Simulation summary

Compound & Space group & System & Method & Remark & Result \\
\hline
V14Cd3C7 & P-3m1 & - & DFT-PBEsol & - & area-weighted mean surface energy from the Wulff construction 0.87 J/m2; area fraction of the dominant facet family in the Wulff shape 80 %; degree of flatness of the equilibrium particle shape 7.37; degree of elongation of the equilibrium particle shape 1; equilibrium morphology sphericity 0.51; formation energy of a 5 nm nanoparticle -0.292 eV/atom \\
barium strontium vanadium oxide Ba6Sr4V6O25 & #1 & O_{i} defect & DFT-r2SCAN & - & interstitial oxygen binding energy 1.06 eV; effective volume of one added oxygen atom -7.9 Å^3 \\
cadmium selenide CdSe2 & #58 & - & r2SCAN+rVV10 & - & shear modulus μ 17 GPa; modulus of elasticity 47 GPa \\
bismutocolumbite (BiNbO4) & - & (100) surface plane & DFT-r2SCAN & - & surface formation energy 0.8 J/m2 \\
Pt-Zr-Al compound Pt2ZrAl & #194 & (11-22) surface plane & DFT-PBEsol & - & surface formation energy 2.2 J/m2 \\
zirconium titanium nitride ZrTi4N6 & #63 & dilute Cu impurity & DFT-r2SCAN & - & solution energy of Cu relative to its pure element 1.06 eV; solution enthalpy ΔH_sol of Cu at the solid solubility limit 1.06 eV; change in supercell volume due to one Cu atom 1.1 Å^3; enthalpy of solution at saturation relative to that from the pure element 0.00 eV \\
barium magnesium hydride Ba2MgH6 & #186 & - & r2SCAN+rVV10 & - & shear modulus μ 33 GPa; modulus of elasticity 77 GPa \\
magnesium aluminum telluride Mg5Al2Te8 & #119 & - & r2SCAN+rVV10 & - & average volume per atom 33 Å³/atom \\
vacancy-ordered double perovskite Cs2TeI6 & - & H_{i} defect & the study of a defect (r2SCAN, against HSE06's band edges, with one trapped carrier's self-interaction removed) & - & energy of formation of the defect with the Fermi energy at the gap centre, in the growth limit that favours it 1.46 eV \\
Ti-V-Ru compound TiV2Ru2 & #139 & - & DFT-r2SCAN & - & mean formation energy of a set of vacancies 2.03 eV \\
BaCu2O(AsO4) & #19 & - & DFT-r2SCAN & the magnetic order is undecided & magnetic moment 0.1 Bohr magnetons per atom \\
Hf2Zr4C4O3 & P21/m & (001) surface & DFT-PBEsol & - & electron work function 4.8 eV \\
Lu3Zr2Bi3 & P63/mcm & (10-10) surface & r2SCAN+rVV10 & - & surface formation energy 1.1 J/m2 \\
Ta4C2As & #194 & - & DFT-PBEsol & - & density 14.20 g cm⁻³; energy above the convex hull of competing phases 23 meV/atom; D(EF) 0.34 per eV per atom \\
hexagonal Pd2Ge & P-62m & (11-21) surface, slab: large & DFT-r2SCAN & - & meta-GGA (r2SCAN) adsorption energy for *H -0.52 eV; meta-GGA (r2SCAN) adsorption energy for *S -1.08 eV; hydrogen adsorption energy minus sulfur adsorption energy with the r2SCAN meta-GGA functional 0.55 eV \\
manganese rhenium nitride Mn31ReN32 & #221 & (001) surface plane, slab: large & DFT-r2SCAN & - & meta-GGA (r2SCAN) adsorption energy for *H -0.34 eV; meta-GGA (r2SCAN) adsorption energy for *S 0.34 eV; hydrogen adsorption energy minus sulfur adsorption energy with the r2SCAN meta-GGA functional -0.69 eV \\